Calculated properties

the reaction CH3OH* → CH3* + OH* on Ru(10-15) precovered with 0.6 cymene per nm², 1.69 nm² cell, cymene: p-cymene; optB88-vdW//rev-vdW-DF2 (remark: the same calculation in rev-vdW-DF2 missed its lab check on clean surfaces' barriers; the search may have missed a lower arrangement of the layer); forward barrier Ea,fwd, referenced to the adsorbed reactant: 1.52 eV; reverse activation energy relative to the separately adsorbed products: 2.82 eV; apparent activation energy relative to the gas-phase reactant: 0.53 eV
dissociation of adsorbed HCOOH to adsorbed HCOO and H on Mo(110) with 2.3 preadsorbed acetylacetonate ligands per nm², 1.75 nm² cell, acac: acetylacetonate; optB88-vdW//rev-vdW-DF2 (remark: the same calculation in rev-vdW-DF2 missed its lab check on clean surfaces' barriers; the layer has a lower arrangement that the search missed); forward barrier Ea,fwd, referenced to the adsorbed reactant: 0.62 eV; reverse activation energy relative to the separately adsorbed products: 1.50 eV
reaction Cu(hfac)2* → Cu(CF3C(O)CC(CF3)O)(hfac)* + H* on Al-terminated θ-CuAl2(001) precovered with 1.6 CH3CH(CH2)CH3 per nm², 1.83 nm² cell, hfac: hexafluoroacetylacetonate; RPBE//rev-vdW-DF2 (remark: the surface itself rearranges; an adsorbed state may be short-lived; it may split as it lands; the layer has a lower arrangement that the search missed; the layer rearranges into a lower form than its reference); forward barrier Ea,fwd, referenced to the adsorbed reactant: 2.32 eV
the reaction H2O* → OH* + H* on Hf/N-terminated HfN(100); rev-vdW-DF2 (remark: this method missed its lab check); forward barrier Ea,fwd, referenced to the adsorbed reactant: 0.36 eV; apparent activation energy relative to the gas-phase reactant: -0.42 eV
the reaction CH2N* → HCN* + H* on Sc/Si-terminated ScSi(010) (axes c < a < b); optB88-vdW//rev-vdW-DF2 (remark: the same calculation in rev-vdW-DF2 missed its lab check); forward barrier Ea,fwd, referenced to the adsorbed reactant: 0.78 eV
decomposition of adsorbed HCHO to adsorbed HCO and adsorbed H on silicon-terminated HfSi(210) (indexed with b < c < a); optB88-vdW//rev-vdW-DF2 (remark: the same calculation in rev-vdW-DF2 missed its lab check); forward barrier Ea,fwd, referenced to the adsorbed reactant: 0.79 eV; apparent activation energy relative to the gas-phase reactant: -1.10 eV
elementary step Zn(C₂H₅)₂* → Zn(C₂H₅)* + C₂H₅* on Rh(111) at an Zn precoverage of 15.9 nm⁻², 1.01 nm² of surface per periodic cell; optB88-vdW//rev-vdW-DF2 (remark: the same calculation in rev-vdW-DF2 missed its lab check on clean surfaces' barriers); forward barrier Ea,fwd, referenced to the adsorbed reactant: 0.22 eV; apparent activation energy relative to the gas-phase reactant: -0.35 eV
H-transfer step from adsorbed CH₃C(O)O to the Pt(111) surface, CH₃C(O)O* → CH₂C(O)O* + H*; rev-vdW-DF2 (remark: this method missed its lab check); forward barrier Ea,fwd, referenced to the adsorbed reactant: 1.46 eV
the reaction Ni(cyclo[CCHCHCHCH])* → Ni* + cyclo[CCHCHCHCH]* on Ni/Si-terminated NiSi(010) (axes b < a < c); optB88-vdW//rev-vdW-DF2 (remark: the same calculation in rev-vdW-DF2 missed its lab check; the saddle has no imaginary mode on a rigid slab); forward barrier Ea,fwd, referenced to the adsorbed reactant: 0.43 eV
elementary step SiH₃CH₃* → SiH₂CH₃* + H* on the Si termination of tetragonal MoSi₂(112) at 8.1 nm⁻² Cl precoverage, 1.24 nm² of surface per periodic cell; RPBE//rev-vdW-DF2 (remark: the surface itself rearranges; the layer has a lower arrangement that the search missed; the layer rearranges into a higher form than its reference, and a lower one may exist; may include a further rebuilding of the surface; the reactant is unbound in this method, so this means little); forward barrier Ea,fwd, referenced to the adsorbed reactant: 2.37 eV
the reaction NH* → H* + N* on Ir(100); RPBE//rev-vdW-DF2; forward barrier Ea,fwd, referenced to the adsorbed reactant: 1.09 eV
TiCl₄* → TiCl₃* + Cl* on Si/Ti-terminated Ti₅Si₃(0001); r2SCAN+rVV10//rev-vdW-DF2 (remark: the same calculation in rev-vdW-DF2 missed its lab check; run without spin, with rev-vdW-DF2's change with spin added; the program warned about an electronic state; it probably has a faster way to split); forward barrier Ea,fwd, referenced to the adsorbed reactant: 0.09 eV; apparent activation energy relative to the gas-phase reactant: -2.83 eV
reaction Ni(dmap)2* → Ni(CH3N(CH3)CH2C(CH3)O)(dmap)* + H* on Al/Ni-terminated NiAl(110) precovered with 4.9 Al(CH3) per nm², 1.64 nm² cell, dmap: 1-dimethylamino-2-propoxide; optB88-vdW//rev-vdW-DF2 (remark: the same calculation in rev-vdW-DF2 missed its lab check on clean surfaces' barriers; the layer rearranges into a higher form than its reference, and a lower one may exist; an adsorbed state may be short-lived; the barrier may be too high, as the path starts above the reactants' lowest state); forward barrier Ea,fwd, referenced to the adsorbed reactant: 1.30 eV
Ru(CH₃CH(CH₂)CH₃)F₄(ad) → RuF₄(ad) + CH₃CH(CH₂)CH₃(ad) on RuAl(110) (Al/Ru termination); optB88-vdW//rev-vdW-DF2 (remark: the same calculation in rev-vdW-DF2 missed its lab check); forward barrier Ea,fwd, referenced to the adsorbed reactant: 1.71 eV
reaction Ti(N(CH3)2)2Cl2* → Ti(CH3NCH2)(N(CH3)2)Cl2* + H* on Si-terminated C54-TiSi2(111) precovered with 7.3 CH3 per nm², 1.36 nm² of surface per periodic cell; rev-vdW-DF2 (remark: this method missed its lab check on clean surfaces' barriers; the surface itself rearranges; the layer rearranges into a lower form than its reference; an adsorbed state may be short-lived; the layer has a lower arrangement that the search missed; counts from the reactant's rearranged layer; may include a further rebuilding of the surface); forward barrier Ea,fwd, referenced to the adsorbed reactant: 1.49 eV
SiH₂I₂* dissociation to SiHI₂* + H* over Si-precovered, Si-terminated tetragonal WSi₂(112) (14.5 adatoms/nm²), 1.24 nm² of surface per periodic cell; optB88-vdW//rev-vdW-DF2 (remark: the same calculation in rev-vdW-DF2 missed its lab check on clean surfaces' barriers; the surface itself rearranges; the layer rearranges into a lower form than its reference; an adsorbed state may be short-lived; the search may have missed a lower arrangement of the layer); forward barrier Ea,fwd, referenced to the adsorbed reactant: 0.33 eV
SiHCl₃* → SiHCl₂* + Cl* on Si-terminated CoSi₂(111) with 4.0 Cp nm⁻² preadsorbed, 1.49 nm² of surface per periodic cell; r2SCAN+rVV10//rev-vdW-DF2 (remark: the same calculation in rev-vdW-DF2 missed its lab check on clean surfaces' barriers; the layer has a lower arrangement that the search missed; the barrier may be too low, as DFT didn't follow the whole path); forward barrier Ea,fwd, referenced to the adsorbed reactant: 1.92 eV; apparent activation energy relative to the gas-phase reactant: 1.46 eV
I-transfer step from adsorbed Al(CH₃)I to the Cu(111) surface, Al(CH₃)I* → Al(CH₃)* + I*; rev-vdW-DF2 (remark: this method missed its lab check; a bond is so stretched that an adsorbate may be little more than its pieces); forward barrier Ea,fwd, referenced to the adsorbed reactant: 0.06 eV
reaction Ni(CH3C(O)CHC(CH2)O)(acac)* → Ni(acac)* + CH3C(O)CHC(CH2)O* on Si-terminated NiSi2(111), acac: acetylacetonate; rev-vdW-DF2 (remark: this method missed its lab check; the barrier may be far too high, as the path may not begin at the reactant's lowest pose); forward barrier Ea,fwd, referenced to the adsorbed reactant: 0.50 eV
the reaction SiH2Cl2* → SiHCl2* + H* on Si-terminated IrSi(011) (axes b < a < c) precovered with 8.9 Cl per nm², 1.57 nm² cell; r2SCAN+rVV10//rev-vdW-DF2 (remark: the same calculation in rev-vdW-DF2 missed its lab check on clean surfaces' barriers); forward barrier Ea,fwd, referenced to the adsorbed reactant: 0.78 eV; apparent activation energy relative to the gas-phase reactant: 0.40 eV; TS energy shift, covered minus clean surface, gas-referenced: 0.91 eV
reaction Al(CH₃)₂Cl* → Al(CH₃)₂* + Cl* on Al/Rh-terminated RhAl(110) precovered with 5.9 Cl per nm², 1.01 nm² of surface per periodic cell; RPBE//rev-vdW-DF2 (remark: the layer rearranges into a higher form than its reference, and a lower one may exist; an adsorbed state may be short-lived; only an estimate, as no saddle converged; the reactant is unbound in this method, so this means little); forward barrier Ea,fwd, referenced to the adsorbed reactant: 0.66 eV
CH₃C(CH₃)N(a) → CH₃CCH₃(a) + N(a) on the Al-terminated (101̄1) face of Ni₂Al₃; optB88-vdW//rev-vdW-DF2 (remark: the same calculation in rev-vdW-DF2 missed its lab check); forward barrier Ea,fwd, referenced to the adsorbed reactant: 0.75 eV
the reaction HCN* → CH* + N* on Al/Cu-terminated η2-CuAl(001) (axes b < c < a); RPBE//rev-vdW-DF2 (remark: the barrier may be too low, as DFT didn't follow the whole path); forward barrier Ea,fwd, referenced to the adsorbed reactant: 2.04 eV; apparent activation energy relative to the gas-phase reactant: 1.15 eV
SiHBr₃(a) → SiBr₃(a) + H(a) on the Si-terminated (110) face of Mo₅Si₃; RPBE//rev-vdW-DF2 (remark: the saddle is mainly another motion than the bond's breaking; the reactant is unbound in this method, so this means little); forward barrier Ea,fwd, referenced to the adsorbed reactant: 0.17 eV